Computed values

TaSi2C3 (P3m1), (11-20) face, 7.0 Å film; DFT-r2SCAN; surface energy: 1.26 J m⁻²
InGaNAs (Pmc2_1), (110) face, 6.6 Å film; DFT-PBEsol; surface energy: 0.64 J m⁻²
TaPt5 (C2/m), (100) face, 12.6 Å film; DFT-PBEsol; surface energy: 2.30 J m⁻²
MgFe2 (P6_3/mmc), (10-10) face, 12.4 Å film; HSE12 (remark: doubtful: it includes the strain energy of another functional's geometry); surface energy: 1.17 J m⁻²
Co3PdNi (R3m), (11-20) face, 8.9 Å film; PET-OMat-S (machine-learned potential); surface energy: 1.97 J m⁻²
WMo9 (P4/mmm), (101) face, 9.2 Å film; DFT-HSE06 (remark: doubtful: it includes the strain energy of another functional's geometry); surface energy: 3.66 J m⁻²
SrCaAg (C2/m), (001) face, 14.5 Å film; DFT-r2SCAN; surface energy: 0.56 J m⁻²
manganese gallate (C2/m), (110) face, 8.6 Å film; r²SCAN+rVV10 (remark: not the ground state); surface energy: 1.27 J m⁻²
Cd4FeOSe4 (I-4), (100) face, 4.5 Å film; LDA+SOC (remark: doubtful: it includes the strain energy of another functional's geometry); surface energy: 0.60 J m⁻²
NbMoN2 (P6_3/mmc), (11-20) face, 7.2 Å film; DFT-r2SCAN; surface energy: 2.83 J m⁻²
Ti2Nb2In (C2/m), (010) face, 11.1 Å film; DFT-r2SCAN; surface energy: 1.98 J m⁻²
BaRuP (P4/nmm), (101) face, 14.9 Å film; DFT-r2SCAN; surface energy: 0.93 J m⁻²
Ba2InTe4 (P2_1/m), (001) face, 9.3 Å film; DFT-r2SCAN; surface energy: 0.28 J m⁻²
Co3Pt4Ni2 (C2/m), (100) face, 7.8 Å film; DFT-r2SCAN; surface energy: 2.10 J m⁻²
Sc3SnO (P4/mbm), (100) face, 12.3 Å film; BEEF-vdW (remark: doubtful: it includes the strain energy of another functional's geometry); surface energy: 1.25 J m⁻²
LaPdGa (P-62m), (10-10) face, 18.6 Å film; r²SCAN+rVV10+SOC (remark: doubtful: it includes the strain energy of another functional's geometry); surface energy: 1.33 J m⁻²
CrNbCN (R3m), (11-20) face, 7.6 Å film; HSE12s (remark: doubtful: it includes the strain energy of another functional's geometry); surface energy: 4.00 J m⁻²
PdAu2Sn4 (C2/m), (010) face, 4.2 Å film; PET-OMat-S (machine-learned potential); surface energy: 0.55 J m⁻²
Sc3Pd2Cu (P4/mmm), (110) face, 6.9 Å film; DFT-r2SCAN; surface energy: 1.35 J m⁻²
HfTaNb2C4 (R3m), (11-20) face, 4.8 Å film; PET-MAD-S 1.6 (machine-learned potential); surface energy: 3.77 J m⁻²
Hf2AlB6 (P6/mmm), (10-10) surface, 4.6 Å film; r²SCAN+SOC (remark: doubtful: it includes the strain energy of another functional's geometry); surface energy: 3.36 J m⁻²
Ba2La4Sb3O2 (I4/mmm), (101) surface, 9.7 Å film; BEEF-vdW (remark: doubtful: it includes the strain energy of another functional's geometry); surface energy: 0.69 J m⁻²
Y5AuSe4 (I4/m), (100) surface, 4.5 Å film; DFT-HSE06 (remark: doubtful: it includes the strain energy of another functional's geometry); surface energy: 0.94 J m⁻²
Mg6CuZn (I4/mmm), (100) face, 11.0 Å film; DFT-HSE06 (remark: doubtful: it includes the strain energy of another functional's geometry); surface energy: 0.78 J m⁻²